DFT results

Task: estimate the r2SCAN result for the NiSi/4H-SiC(0001) metal-semiconductor junction.
Answer: interfacial energy 1.93 J/m²

Q: What does r2SCAN give for the AuGa/Ga₂AsP(110) metal-semiconductor junction?
A: The interfacial energy is 0.80 J/m².

Q: What does r2SCAN give for the YIn/AlGaN₂(0001̄) metal-semiconductor junction?
A: The interfacial energy is 0.60 J/m².

Q: What does r2SCAN give for TiRu on 4H-SiC(000-1)?
A: The interfacial energy is 2.51 J/m².

Task: estimate the r2SCAN result for LaSi on Si(001), with segregated Pt.
Answer: interfacial energy 0.16 J/m²

Q: What does r2SCAN give for PdSi on Si(001), with segregated F?
A: The interfacial energy is 0.27 J/m².

Q: What does r2SCAN give for the Rh/GaP(001) metal-semiconductor junction?
A: The interfacial energy is -1.00 J/m².

Task: estimate the r2SCAN result for the ZrSi₂/6H-SiC(0001̄) metal-semiconductor junction.
Answer: interfacial energy 1.72 J/m²